First-principles data

| Crystal | Symmetry | Functional | Energy of mixing ΔE_mix (reference states: FeNi5P and FeNi5As, both in space group P4/mmm) [meV atom⁻¹] |
|---|---|---|---|
| Fe2Ni10AsP | I4/mmm | PBEsol | 7.693 |